DFT results

V$_{4}$S$_{7}$ (vanadium sulfide) (P$\bar{3}$, no. 147), element: S; r2SCAN, with a core hole; mean E$_{B}$(S 2p3/2) with the core hole included 160.79 eV; site-to-site spread in S 2p3/2 binding energy (max − min) 0.44 eV